First-principles data

crystal & symmetry & system & theory & remark & result \\
\hline
WN & - & thin (11-20)-oriented layer, thickness ≈ 7 Å, Ta substituted for the outermost W & vdW-DF-cx & - & work function 4.10 eV \\
MoP & P6$_{3}$/mmc, No. 194 & (10-10)-oriented surface, 5.5 Å thin film & PBEsol & - & work function 4.81 eV \\
Si$_{2}$CGe & R3m, No. 160 & (11-20)-oriented surface, 5.2 Å thin film & PBE & - & average nearest-neighbor distance 2.007 Å; z$_{max}$ − z$_{min}$ of the slab's atomic positions 4.783 Å; smallest interatomic separation 1.811 Å \\
ordered LiTa$_{0.5}$Nb$_{0.5}$O$_{3}$ & R3, No. 146 & - & revPBE & - & V/N 11.2 Å³ per atom \\
Sc3InGa2N6 & P2/m & - & PET-MAD-S 1.6 (machine-learned potential) & - & bulk modulus B$_{0}$ 211 GPa \\
NiCu & C2/m, No. 12 & (100)-oriented surface, 12.1 Å thin film & PET-OMat-S (machine-learned potential) & - & surface energy γ 1.76 J/m2 \\
InGaZnO$_{4}$ & R3m, No. 160 & H$_{O}$ defect (next to 3 In and 1 Zn), substituted fraction x = 1/16 & PBE & - & cell parameter a 3.380 Å; cell length c 26.10 Å; average nearest-neighbor distance at the 4-coordinate dopant site 2.246 Å; volumetric strain based on volume per atom 1.374 % \\
FeCoC2O6 & R-3 & - & PBE+U & - & largest local spin magnetic moment μ$_{spin}$ 3.639 Bohr magnetons \\
Fe2CoNiB4 & Pm & - & MACE-MPA-0 (machine-learned potential) & - & bulk modulus B$_{0}$ 257 GPa \\
ordered Zn$_{0.25}$Cd$_{0.75}$Se & I-42m, No. 121 & 2D sheet, 5 ML & rVV10 & - & ionization potential 5.82 eV \\
CuAl2-type CrSb2 & I4/mcm & (101) surface, 8.6 Å film & PBE & - & total magnetic moment per atom 0.80 μ_B/atom \\
Al$_{2}$InGa$_{9}$N$_{12}$ & Cm, No. 8 & - & PBEsol & - & density ρ 5.799 g/cm3; average nearest-neighbor distance 1.930 Å; cell parameter a 11.78 Å; cell length b 9.600 Å; cell length c 5.533 Å; β (conventional cell) 118.0 ° \\
Y$_{3}$LuNi$_{4}$Sb$_{4}$ & P-43m, No. 215 & - & r2SCAN & - & V/N 20.9 Å³ per atom \\
ordered Mg$_{0.2}$Zn$_{0.8}$O & I-4, No. 82 & neutral O$_{i}$ defect, 30-atom host supercell, chemical potentials taken from the elemental phases & MACE-MPA-0 (machine-learned potential) & - & energy of formation 1.46 eV \\
WSiC$_{2}$ & P3m1, No. 156 & neutral Li$_{i}$ defect, 32-atom supercell & vdW-DF-cx & - & density of states within about 0.4 eV of the Fermi energy 0.324 states/eV per atom \\
ZrTiSi2 & - & (100) film, about 8 Å thick (on the ordered crystal's own axes), with V for the outermost Ti & HSE06 & doubtful: this k-mesh is coarse for a metal & work function 3.92 eV \\